Calculated properties

| compound | space group | case | method | remark | result | expt. |
|---|---|---|---|---|---|---|
| AuGaLi2 | F-43m | - | r2SCAN+rVV10 | - | density of states within about 0.2 eV of the Fermi energy 0.280 states/eV per atom; Fermi velocity averaged over the Fermi surface 10.92 10⁵ m/s | - |
| O3-LiNiO2 | - | (0001) biaxial strain, ε∥ = +1.5%, ε⊥ = 0 | PW91 | - | magnetization M 0.2 Bohr magnetons per atom | - |
| AlMo | Cmmm | - | revTPSS | - | volume per atom 15 Å³ per atom | - |
| AlCu2InO4 | P2/m | +0.75% [010] uniaxial strain | SevenNet-0+D3(BJ) (machine-learned potential) | - | volume per atom 12 Å³ per atom | - |
| Ga4SSeTe2 | - | two-dimensional structure | GGA-PBEsol | doubtful | ionization potential (IP) 4.9 eV | - |
| Mg3H4O5 | P-3m1 | - | PBE+D3(BJ) | - | harmonic average of the effective mass of holes over crystal directions 1.226 m_0 | - |
| AgLi6BiO6 | R-3m | - | MACE-MPA-0 (machine-learned potential) | - | lowest q = 0 optical phonon frequency ν_opt (minus sign if imaginary) -84.41 1/cm | - |
| HfZr4CN4 | R-3m | - | DFT-LDA | - | formation energy per atom -2.0 eV per atom | - |
| TiSi4C5 | R3m | +2% biaxial strain in the (0001) plane, other dimensions held | GFN1-xTB (tight binding) | - | me* 1.70 m_0 | - |
| Ag2GeO4Pb | P-3m1 | at a pressure of 2 GPa | DFT-LDA | - | relative change in volume ΔV/V0 -2.084 % | - |
| Al2BiLaO6 | P4_2/mcm | - | GGA-PBEsol | - | volume per atom 11 Å³ per atom | - |
| I4Zr | P2/c | - | GGA-PBEsol | doubtful: it includes the strain energy of another functional's geometry | formation energy per atom -1.2 eV per atom | I4Zr (cubic, Pa-3): formation enthalpy = -488.7 kJ/mol, or -1.013 eV/atom (298 K) |
| GeHfO2S | P4/mmm | - | GGA-PBE | doubtful: it includes the strain energy of another functional's geometry | formation energy per atom -1.8 eV per atom | - |
| SnC2Si9 | P3 | -1% biaxial strain in the (0001) plane | HSE06@PBE | - | calculated energy band gap 1.3 eV | - |
| Cd2SSe | P-4m2 | +2% strain along the [100] axis, no transverse cell relaxation | CHGNet 0.3.0+D3(BJ) (machine-learned potential) | - | E_strained − E_unstrained 2.094 meV atom⁻¹; stress along the uniaxial loading direction (positive for tension) 1.194 GPa | - |
| CdO2Zn | R3m | - | GGA-PBE | - | modulus of rigidity (Hill average) 25.50 GPa; modulus of elasticity (Hill average) 70.73 GPa; elastic constant C11 141.1 GPa; elastic constant C12 77.36 GPa; elastic constant C13 79.20 GPa; elastic constant C33 192.7 GPa | - |
| tetragonal O3SrTi | I4/mcm | - | rigid-ion Morse (force field) | doubtful | total energy with respect to the P63/mmc structure -74.17 meV atom⁻¹ | - |
| Tm2Mn3Sb3O14 | C2/m | - | r2SCAN meta-GGA | 4f levels left out | calculated lowest unoccupied minus highest occupied band energy on the Brillouin-zone sampling grid (can exceed the band gap, 0 if smaller than 0.1 eV) 0.82 eV | - |
| YAgTe2 | P-421m | - | DFT-LDA | - | calculated minimum vertical band gap 0.800 eV | - |
| BaO6SrZr2 | Amm2 | +1.6% equibiaxial strain in (100) | GGA-PBE | - | me* 0.66 m_0 | - |
| BrI2Tl3 | P4/mmm | - | PET-OMAD-S (machine-learned potential) | - | modulus of rigidity (Hill average) 8.85 GPa; modulus of elasticity (Hill average) 23.43 GPa; elastic constant C11 38.30 GPa; elastic constant C12 14.43 GPa; elastic constant C13 14.28 GPa; elastic constant C33 37.29 GPa | - |
| Mn3O8SeSn | Fdd2 | - | PBE+U | - | magnetization M 0.0 Bohr magnetons per atom | - |
| CuPt-ordered GaInP2 | - | at a pressure of 4.5 GPa | GFN1-xTB (tight binding) | - | lowest q = 0 optical phonon frequency ν_opt (minus sign if imaginary) 43.92 1/cm | - |
| AuCd11Gd2 | Pmc2_1 | - | PBE+U | - | formation energy per atom -0.1 eV per atom | - |